DFT results

ZnCoSi2O6 (#15) by r2SCAN+U → largest atomic moment 2.62 μB, magnetisation 0.00 T, lead of parallel spins over the best other order -1 meV per magnetic atom